Relaxed structures from a DFT study of Sc on Fe's site in Fe (Im-3m)

They can include metastable forms and reference structures, such as a clean host or a free molecule. Learned potentials proposed many of the starting structures, and made any amorphous part.

A periodic cell (Fe127Sc, net moment 281.1 μB), relaxed in RPBE:
128
Lattice="0 11.4422 0 11.4422 0 0 0 0 -11.4422" pbc="T T T"
Fe 1.485 1.485 -10.066
Fe 9.958 1.485 -10.066
Fe 1.485 9.958 -10.066
Fe 9.958 9.958 -10.066
Fe 4.299 1.434 -10.016
Fe 7.144 1.434 -10.016
Fe 1.434 4.299 -10.016
Fe 4.295 4.295 -10.014
Fe 7.147 4.295 -10.014
Fe 10.008 4.299 -10.016
Fe 1.434 7.144 -10.016
Fe 4.295 7.147 -10.014
Fe 7.147 7.147 -10.014
Fe 10.008 7.144 -10.016
Fe 4.299 10.008 -10.016
Fe 7.144 10.008 -10.016
Sc 0 0 -8.582
Fe 2.874 0 -8.582
Fe 5.721 0 -8.582
Fe 8.568 0 -8.582
Fe 0 2.874 -8.582
Fe 2.871 2.871 -8.582
Fe 5.721 2.865 -8.582
Fe 8.571 2.871 -8.582
Fe 0 5.721 -8.582
Fe 2.865 5.721 -8.582
Fe 5.721 5.721 -8.582
Fe 8.577 5.721 -8.582
Fe 0 8.568 -8.582
Fe 2.871 8.571 -8.582
Fe 5.721 8.577 -8.582
Fe 8.571 8.571 -8.582
Fe 4.299 1.434 -7.147
Fe 7.144 1.434 -7.147
Fe 1.485 1.485 -7.097
Fe 9.958 1.485 -7.097
Fe 1.434 4.299 -7.147
Fe 4.295 4.295 -7.149
Fe 7.147 4.295 -7.149
Fe 10.008 4.299 -7.147
Fe 1.434 7.144 -7.147
Fe 4.295 7.147 -7.149
Fe 7.147 7.147 -7.149
Fe 10.008 7.144 -7.147
Fe 1.485 9.958 -7.097
Fe 4.299 10.008 -7.147
Fe 7.144 10.008 -7.147
Fe 9.958 9.958 -7.097
Fe 0 0 -5.708
Fe 2.871 0 -5.71
Fe 5.721 0 -5.716
Fe 8.571 0 -5.71
Fe 0 2.871 -5.71
Fe 2.879 2.879 -5.702
Fe 5.721 2.867 -5.715
Fe 8.563 2.879 -5.702
Fe 0 5.721 -5.716
Fe 2.867 5.721 -5.715
Fe 5.721 5.721 -5.722
Fe 8.576 5.721 -5.715
Fe 0 8.571 -5.71
Fe 2.879 8.563 -5.702
Fe 5.721 8.576 -5.715
Fe 8.563 8.563 -5.702
Fe 1.434 1.434 -4.283
Fe 4.295 1.432 -4.287
Fe 7.147 1.432 -4.287
Fe 10.008 1.434 -4.283
Fe 1.432 4.295 -4.287
Fe 4.299 4.299 -4.282
Fe 7.143 4.299 -4.282
Fe 10.01 4.295 -4.287
Fe 1.432 7.147 -4.287
Fe 4.299 7.143 -4.282
Fe 7.143 7.143 -4.282
Fe 10.01 7.147 -4.287
Fe 1.434 10.008 -4.283
Fe 4.295 10.01 -4.287
Fe 7.147 10.01 -4.287
Fe 10.008 10.008 -4.283
Fe 0 0 -2.861
Fe 2.865 0 -2.861
Fe 5.721 0 -2.861
Fe 8.577 0 -2.861
Fe 0 2.865 -2.861
Fe 2.867 2.867 -2.861
Fe 5.721 2.86 -2.861
Fe 8.576 2.867 -2.861
Fe 0 5.721 -2.861
Fe 2.86 5.721 -2.861
Fe 5.721 5.721 -2.861
Fe 8.582 5.721 -2.861
Fe 0 8.577 -2.861
Fe 2.867 8.576 -2.861
Fe 5.721 8.582 -2.861
Fe 8.576 8.576 -2.861
Fe 1.434 1.434 -1.438
Fe 4.295 1.432 -1.435
Fe 7.147 1.432 -1.435
Fe 10.008 1.434 -1.438
Fe 1.432 4.295 -1.435
Fe 4.299 4.299 -1.439
Fe 7.143 4.299 -1.439
Fe 10.01 4.295 -1.435
Fe 1.432 7.147 -1.435
Fe 4.299 7.143 -1.439
Fe 7.143 7.143 -1.439
Fe 10.01 7.147 -1.435
Fe 1.434 10.008 -1.438
Fe 4.295 10.01 -1.435
Fe 7.147 10.01 -1.435
Fe 10.008 10.008 -1.438
Fe 0 0 -0.014
Fe 2.871 0 -0.011
Fe 5.721 0 -0.005
Fe 8.571 0 -0.011
Fe 0 2.871 -0.011
Fe 2.879 2.879 -0.019
Fe 5.721 2.867 -0.006
Fe 8.563 2.879 -0.019
Fe 0 5.721 -0.005
Fe 2.867 5.721 -0.006
Fe 5.721 5.721 0.001
Fe 8.576 5.721 -0.006
Fe 0 8.571 -0.011
Fe 2.879 8.563 -0.019
Fe 5.721 8.576 -0.006
Fe 8.563 8.563 -0.019

A periodic cell (Fe127Sc, net moment 264.1 μB), relaxed in PBEsol:
128
Lattice="0 11.1466 0 11.1466 0 0 0 0 -11.1466" pbc="T T T"
Fe 1.442 1.442 -9.802
Fe 4.187 1.397 -9.757
Fe 6.96 1.397 -9.757
Fe 9.705 1.442 -9.802
Fe 1.397 4.187 -9.757
Fe 4.183 4.183 -9.755
Fe 6.963 4.183 -9.755
Fe 9.749 4.187 -9.757
Fe 1.397 6.96 -9.757
Fe 4.183 6.963 -9.755
Fe 6.963 6.963 -9.755
Fe 9.749 6.96 -9.757
Fe 1.442 9.705 -9.802
Fe 4.187 9.749 -9.757
Fe 6.96 9.749 -9.757
Fe 9.705 9.705 -9.802
Sc 0 0 -8.36
Fe 2.805 0 -8.36
Fe 5.573 0 -8.36
Fe 8.342 0 -8.36
Fe 0 2.805 -8.36
Fe 2.796 2.796 -8.36
Fe 5.573 2.789 -8.36
Fe 8.351 2.796 -8.36
Fe 0 5.573 -8.36
Fe 2.789 5.573 -8.36
Fe 5.573 5.573 -8.36
Fe 8.358 5.573 -8.36
Fe 0 8.342 -8.36
Fe 2.796 8.351 -8.36
Fe 5.573 8.358 -8.36
Fe 8.351 8.351 -8.36
Fe 4.187 1.397 -6.963
Fe 6.96 1.397 -6.963
Fe 1.397 4.187 -6.963
Fe 4.183 4.183 -6.965
Fe 6.963 4.183 -6.965
Fe 9.749 4.187 -6.963
Fe 1.397 6.96 -6.963
Fe 4.183 6.963 -6.965
Fe 6.963 6.963 -6.965
Fe 9.749 6.96 -6.963
Fe 4.187 9.749 -6.963
Fe 6.96 9.749 -6.963
Fe 1.442 1.442 -6.918
Fe 9.705 1.442 -6.918
Fe 1.442 9.705 -6.918
Fe 9.705 9.705 -6.918
Fe 0 0 -5.555
Fe 2.796 0 -5.564
Fe 5.573 0 -5.571
Fe 8.351 0 -5.564
Fe 0 2.796 -5.564
Fe 2.802 2.802 -5.558
Fe 5.573 2.79 -5.57
Fe 8.345 2.802 -5.558
Fe 0 5.573 -5.571
Fe 2.79 5.573 -5.57
Fe 5.573 5.573 -5.571
Fe 8.356 5.573 -5.57
Fe 2.802 8.345 -5.558
Fe 8.345 8.345 -5.558
Fe 0 8.351 -5.564
Fe 5.573 8.356 -5.57
Fe 1.397 1.397 -4.173
Fe 4.183 1.395 -4.177
Fe 6.963 1.395 -4.177
Fe 9.749 1.397 -4.173
Fe 1.395 4.183 -4.177
Fe 4.186 4.186 -4.174
Fe 6.961 4.186 -4.174
Fe 9.752 4.183 -4.177
Fe 1.395 6.963 -4.177
Fe 4.186 6.961 -4.174
Fe 6.961 6.961 -4.174
Fe 9.752 6.963 -4.177
Fe 1.397 9.749 -4.173
Fe 9.749 9.749 -4.173
Fe 4.183 9.752 -4.177
Fe 6.963 9.752 -4.177
Fe 0 0 -2.787
Fe 2.789 0 -2.787
Fe 5.573 0 -2.787
Fe 8.358 0 -2.787
Fe 0 2.789 -2.787
Fe 2.79 2.79 -2.787
Fe 5.573 2.789 -2.787
Fe 8.356 2.79 -2.787
Fe 0 5.573 -2.787
Fe 2.789 5.573 -2.787
Fe 5.573 5.573 -2.787
Fe 8.358 5.573 -2.787
Fe 0 8.358 -2.787
Fe 2.79 8.356 -2.787
Fe 5.573 8.358 -2.787
Fe 8.356 8.356 -2.787
Fe 1.397 1.397 -1.4
Fe 4.183 1.395 -1.397
Fe 6.963 1.395 -1.397
Fe 9.749 1.397 -1.4
Fe 1.395 4.183 -1.397
Fe 4.186 4.186 -1.399
Fe 6.961 4.186 -1.399
Fe 9.752 4.183 -1.397
Fe 1.395 6.963 -1.397
Fe 4.186 6.961 -1.399
Fe 6.961 6.961 -1.399
Fe 9.752 6.963 -1.397
Fe 1.397 9.749 -1.4
Fe 9.749 9.749 -1.4
Fe 4.183 9.752 -1.397
Fe 6.963 9.752 -1.397
Fe 0 0 -0.018
Fe 2.796 0 -0.009
Fe 5.573 0 -0.002
Fe 8.351 0 -0.009
Fe 0 2.796 -0.009
Fe 2.802 2.802 -0.015
Fe 5.573 2.79 -0.004
Fe 8.345 2.802 -0.015
Fe 0 5.573 -0.002
Fe 2.79 5.573 -0.004
Fe 5.573 5.573 -0.002
Fe 8.356 5.573 -0.004
Fe 2.802 8.345 -0.015
Fe 8.345 8.345 -0.015
Fe 0 8.351 -0.009
Fe 5.573 8.356 -0.004
